DFT results

Formula & Space group & Functional & Remark & Hole effective mass (harmonic mean over directions) [m0] \\
\hline
silver yttrium bismuth telluride (Ag$_{2}$YBiTe$_{4}$) & P2/m & mBJ & doubtful: the gap is so narrow that the bands may be inverted & 0.205 \\